{"formula": "LaSb3Te6", "sg": "P2_1/m, monoclinic", "case": "antisite antimony on the lanthanum sublattice, growth conditions giving the lowest defect formation energy", "xc": "r²SCAN+rVV10 with HSE06 band edges", "remark": "further charges may be stable", "formation energy with Fermi level at valence band top (charge 0) [eV]": 0.09}
{"formula": "(110)-oriented åkermanite-type CoO7Si2Sr2 surface", "case": "SiO-terminated, with 2 O beneath and, on the other side, Sr-terminated, with 2 O beneath", "xc": "r²SCAN+U", "mean surface energy [J/m²]": 1.23, "empty surface states below conduction bottom [eV]": 0.96, "mean tensile surface stress averaged over directions [N/m]": -0.3}
{"formula": "(001)-oriented Te4V3 surface", "sg": "C2/m, monoclinic", "case": "Te-terminated, with VTe beneath", "xc": "r²SCAN", "moment within spheres of topmost atoms (V) [μB]": 2.09}
{"formula": "(011)-oriented Au3GeLa4 surface", "sg": "Pmm2, orthorhombic", "case": "terminated by half a layer of Au, with Au, La, La and Au beneath", "xc": "r²SCAN", "work function [eV]": 3.35}